crystal & symmetry & case & theory & remark & theoretical band gap [eV] \\
\hline
BiCu2LaO2Te2 & Cmm2, orthorhombic & - & PBEsol+D3(BJ) & - & 0.50 \\
PtSnTi2S8 & P2/m, monoclinic & - & GFN1-xTB (tight binding) & doubtful: it relaxed to a cell whose proportions differ from the given one's by over 8% & 0.00 \\
CBr3F & Pnma, orthorhombic & at 6 GPa & TASK & - & 4.00 \\
CdMgTe2 & Cm, monoclinic & - & HSE06 & - & 2.28 \\
CoCuAg & I4mm & at 8 GPa & HSE06 & - & 0.00 \\
TiHfS3Se & Cm, monoclinic & [001], [010] shear strain component = +1.8% & evGW@r2SCAN & - & 1.39 \\
NbIn2Br6 & C2/m, monoclinic & - & LDA & - & 0.00 \\
Zn2Mg2RbAs3 & P-4m2, tetragonal & - & PBEsol & - & 0.83 \\
VTa2HfC3 & R3m, rhombohedral & - & optB88-vdW & - & 0.00 \\
Nb3WFe2 & P4/mmm & spins alternating (100) planes & vdW-DF-cx & - & 0.00 \\
Ga3In5As8 & C2/m, monoclinic & - & HISS & - & 0.00 \\
C4H12Br4FeAs & F-43m, cubic & - & LDA & - & 0.96 \\